| Compound | Case | Method | Remark | Change in the ferromagnetic slab's spin moment on coating [μB per molecule] |
|---|---|---|---|---|
| (111) face of bare nickel | ordered monolayer of the carboxylic acid C12H24O2 (R-COOH → RCOO* + ½ H2, R = undecyl), 5.5 molecules per square nanometre, with 2 in the computational cell | rev-vdW-DF2 | not checked against measurements; uncertain by about 0.2 μB | 0.2 |